Mo (space group #229), in compression along [100], other stresses relaxed by DFT (r2SCAN) => Mo–Mo distance for the most elongated neighbor pair under 0% compressive strain 3.151 Å, Mo–Mo distance for the most elongated neighbor pair under 0.8% compressive strain 3.158 Å, Mo–Mo distance for the most elongated neighbor pair under 2% compressive strain 3.167 Å, Mo–Mo distance for the most elongated neighbor pair under 4% compressive strain 3.184 Å, Mo–Mo distance for the most elongated neighbor pair under 6% compressive strain 3.203 Å, Mo–Mo distance for the most elongated neighbor pair under 8% compressive strain 3.225 Å